Computed values

We ran BEEF-vdW on NbZn2Ga (P4/mmm) (-0.75% uniaxial strain along [100]) and found that its computed E_gap is 0.00 eV.
When Sc₃MnPb₂ (P3̄m1) is calculated with GGA-PBEsol, the magnetic moment per atom is 0.36 μ_B/atom.
We ran r2SCAN meta-GGA on MoAs (P6̄m2) (uniaxially strained by -2% along [0001]) and found that its average Poisson strain is 0.726 %.
We ran r2SCAN meta-GGA on GeO₂ (I4₁/amd) (remark: without LO-TO splitting) and found that its top zone-centre optical mode is 832 cm-1. Experimentally, GeO2 (rutile, P42/mnm) has a highest zone-centre phonon of 870 cm⁻¹ (B2g Raman).
When GeSe (P21/m) (on the lattice of SnSe) is calculated with rVV10, the nearest-neighbor distance averaged over all atoms is 2.604 Å and the average of the 3 shortest interatomic distances from the Ge site is 2.714 Å.
When Ca₂N₂F (C2/c) (biaxially strained by +1% in the (001) plane) is calculated with r2SCAN meta-GGA, the longest N–X distance (X = first-shell neighbor) is 1.329 Å and the strain component in the direction normal to (001) is -0.585 %.
When SrPdMnSiGe (C2) is calculated with PBEsol+SOC, the magnetic moment per atom is 0.59 μ_B/atom.
We ran SG4 on ordered Ba₀.₂₅Ca₀.₇₅Se (P4/mmm) and found that its low-frequency dielectric constant is 15.4.
We ran BEEF-vdW on Sc2HfTe4 (Cmmm) (+2% biaxial strain in the (001) plane, other dimensions held) and found that its DOS near E_F (about ±0.2 eV) is 0.690 states/eV per atom, its strain energy E_s is 7.249 meV/atom and its average in-plane normal stress (+ tensile, − compressive) is 1.944 GPa.
When TiAg₂In (Fm3̄m) is calculated with HSE06 hybrid DFT, the DOS near E_F (about ±0.2 eV) is 0.462 states/eV per atom and the Fermi-surface average of v_F is 4.775 10⁵ m/s.
When ordered PbGe₀.₂₅Sn₀.₇₅ (Cm) is calculated with DFT-LDA (remark: doubtful: it includes the strain energy of another functional's geometry), the E_f is 0.20 eV per atom.
When ordered Cd₀.₂₅Zn₀.₇₅Te₀.₇₅Se₀.₂₅ (Pmm2) is calculated with GGA-PBEsol, the bulk modulus B_0 is 50 GPa.
When Na₂BiOF₅ (I4mm) is calculated with HSE06 hybrid DFT, the V/N is 18.1 A^3/atom.
When K₂TlTaSe₄ (I4̄2m) is calculated with TM, the average electron effective mass is 1.02 m_0.
When SrMgCu₂ (R3̄m) is calculated with BLYP, the DOS near E_F (about ±0.2 eV) is 0.479 states/eV per atom and the Fermi-surface average of v_F is 6.929 10⁵ m/s.
We ran DFT-LDA on BaRhAg2 (R3m) and found that its computed E_gap is 0.00 eV.